Computed values

| compound | symmetry | case | method | remark | result |
|---|---|---|---|---|---|
| Ga5As3Sb2 | #119 | - | TPSS | - | calculated gap between filled and empty levels 0.071 eV |
| pyrite-type palladium pernitride | #205 | neutral H interstitial, 48-site supercell | DFT-PBEsol | - | calculated gap between filled and empty levels 0.000 eV |
| Sr2AlNbO6 | Fm-3m | Hg substituting for Al, 1 in 4 | hybrid DFT (HSE06) | - | calculated gap between filled and empty levels 0.000 eV |
| PbSi2C3 | #156 | - | vdW-DF-C09 | - | calculated gap between filled and empty levels 0.000 eV |
| In3GaAl4As8 | Cm | Pb substituting for In (site 3 of 3), 1 in 6 | DFT (LDA) | - | calculated gap between filled and empty levels 0.000 eV |
| Ga3PAsSb | #6 | - | SOGGA | - | calculated gap between filled and empty levels 0.093 eV |
| RbKSe5 | #8 | neutral Se vacancy (4-fold site), 28-site supercell | hybrid DFT (HSE06) | doubtful: a missing or small moment may come from starting with too little spin, or none | calculated gap between filled and empty levels 0.000 eV |
| AgNCO | #11 | As incorporated on the Ag sublattice, 1 out of 8 | hybrid DFT (HSE06) | - | calculated gap between filled and empty levels 1.520 eV; net spin moment of the cell 2 μB; largest spin moment on one atom 0.645 μB |
| Li2VGeO5 | #129 | Sn incorporated on the Ge sublattice, 1 out of 4 | hybrid DFT (HSE06) | - | calculated gap between filled and empty levels 3.325 eV; net spin moment of the cell 4 μB; largest spin moment on one atom 0.776 μB |
| SnGe15 | #8 | - | hybrid DFT (HSE06) | - | calculated gap between filled and empty levels 0.102 eV |
| SbTe | #164 | Ga incorporated on the Sb sublattice (site 2 of 3), 16.7% Ga doping | DFT (LDA) | - | calculated gap between filled and empty levels 0.000 eV |
| Ga6P2AsSb3 | #156 | neutral antisite Sb on the P sublattice (site 1 of 2), 36-site supercell | hybrid DFT (HSE06) | - | calculated gap between filled and empty levels 0.194 eV |
| YTiSi2O7 | #5 | neutral O vacancy (site 4 of 4), 33-site supercell | DFT (r2SCAN) | - | calculated gap between filled and empty levels 0.950 eV |
| MnPdO4 | P21/c | Ag substituting for Pd, 1 in 6 | DFT (r2SCAN) | - | calculated gap between filled and empty levels 0.103 eV |
| Al2B4N5As | #8 | - | DFT (r2SCAN) | - | calculated gap between filled and empty levels 0.096 eV |
| TaNbAsP | #1 | Hf incorporated on the Nb sublattice (next to 2 As and 4 P), 1 out of 12 | DFT-PBEsol | - | calculated gap between filled and empty levels 0.000 eV |
| Li2MgCdBi2 | P-4m2 | Be substituting for Mg, 1 in 4 | DFT (r2SCAN) | - | calculated gap between filled and empty levels 0.158 eV |
| In6GaAs7 | #119 | - | DFT (r2SCAN) | - | calculated gap between filled and empty levels 0.118 eV |
| CdO (cadmium oxide) | #59 | neutral native Cd interstitial, 24-site supercell | DFT (r2SCAN) | - | calculated gap between filled and empty levels 0.000 eV |
| Bi2Sb2Te3 | #166 | - | HISS | - | calculated gap between filled and empty levels 0.106 eV |
| CdAt3 | #5 | neutral At vacancy (site 3 of 4), 32-site supercell | hybrid DFT (HSE06) | - | calculated gap between filled and empty levels 0.977 eV; net spin moment of the cell 1 μB; largest spin moment on one atom 0.113 μB |
| Cs4CdZnPb2 | #12 | neutral Cd vacancy, 32-site supercell | hybrid DFT (HSE06) | - | calculated gap between filled and empty levels 0.187 eV |
| Cu2CdGeTe4 | I-42m | Au substituting for Cu, 25% Au | ωB97X | - | calculated gap between filled and empty levels 4.451 eV |
| InAl2B2As5 | #8 | Cd incorporated on the Al sublattice (site 2 of 2), 1 out of 6 | DFT (LDA) | - | calculated gap between filled and empty levels 0.000 eV |
| 1T-PtS2 | P-3m1 | Sb substituting for S, 8.33% Sb | vdW-DF3-opt2 | - | calculated gap between filled and empty levels 0.000 eV |
| LiNbO3-type zinc metastannate | - | vanadium incorporated on the Sn sublattice, 1 out of 8 | hybrid DFT (HSE06) | - | calculated gap between filled and empty levels 2.694 eV; net spin moment of the cell 1 μB; largest spin moment on one atom 0.991 μB |
| In4P3As | #24 | neutral As vacancy, 32-site supercell | DFT (r2SCAN) | doubtful: the moment doesn't fit the electron count, so bands are partly filled on this k-mesh | calculated gap between filled and empty levels 0.000 eV |
| MoPt15N32 | #148 | - | DFT-PBEsol | doubtful: the moment doesn't fit the electron count, so bands are partly filled on this k-mesh | calculated gap between filled and empty levels 0.000 eV; calculated widest gap near the Fermi level 0.233 eV |
| V5S8 (pentavanadium octasulfide) | #12 | - | r2SCAN+rVV10 | - | calculated gap between filled and empty levels 0.000 eV |
| chalcopyrite magnesium silicon arsenide | - | Rh incorporated on the Mg sublattice, 1 out of 16 | r2SCAN+rVV10 | - | calculated gap between filled and empty levels 0.000 eV |
| BiSbTe | #62 | Si incorporated on the Sb sublattice, 1 out of 8 | DFT (r2SCAN) | - | calculated gap between filled and empty levels 0.000 eV |
| La5Y3S8 | R-3m | - | r2SCAN-L | - | calculated gap between filled and empty levels 0.000 eV |